Computed values

When a two-dimensional (2D) nanosheet of ordered W0.5Mo0.5S2 is calculated with r2SCAN, the work function φ is 5.94 eV.
When a two-dimensional (2D) nanosheet of TiSe2 is calculated with PBE, the work function φ is 5.35 eV.
When a two-dimensional (2D) nanosheet of ReWS4 is calculated with r2SCAN, the work function φ is 4.32 eV.
When a two-dimensional (2D) nanosheet of WSe2 is calculated with PBE, the work function φ is 4.90 eV.